[r2SCAN+rVV10] copper (111) surface, bare before adsorption, with 4.6 × 10¹⁴ Cl atoms/cm² adsorbed, 0.66 nm² cell (remark: from a provisional projection): mean ICOHP of the intact Cu–Cu back bonds before modification, for surface Cu bonded to 1 Cl of the added atoms = -0.86 eV, post-modification mean ICOHP of surviving Cu-Cu back bonds at surface Cu bonded to 1 added Cl = -0.80 eV